Computed values

Crystal & Symmetry & Theory & Shear modulus [GPa] & Tensile modulus [GPa] \\
\hline
trigonal Cd5Te4S & P3m1 & r2SCAN+rVV10 & 13 & 36 \\
TiNbSi & Fmmm & r2SCAN & 119 & 291 \\
monoclinic SiSeS & P21/c & r2SCAN+D4 & 9 & 22 \\
ScHfN2 & C2/m & r2SCAN & 187 & 449 \\
rhombohedral chromium(III) selenide & - & r2SCAN & 42 & 104 \\
Sr3Pt2Ga & Cmcm & r2SCAN & 21 & 53 \\
Cs8K8Pb15PdCl48 & P1 & r2SCAN+rVV10 & 8 & 22 \\
orthorhombic WFeP & Pnma & r2SCAN & 136 & 356 \\
triclinic Cu7MnCr8O32 & P-1 & r2SCAN+U & 39 & 102 \\
hexagonal HfMoNi6 & P-6m2 & r2SCAN & 90 & 239 \\
orthorhombic Fe5RhGa6 & Cmmm & r2SCAN & 64 & 167 \\
Zr6Co2N & C2/m & r2SCAN & 49 & 130 \\
tetragonal Ca2AgZn & P4/mmm & r2SCAN+rVV10 & 19 & 50 \\
trigonal Y4ZrSi3 & P-31m & r2SCAN & 56 & 137 \\
orthorhombic Ba3Ag4As4 & Immm & r2SCAN & 25 & 65 \\
In2BiTe & R-3m & r2SCAN & 20 & 52 \\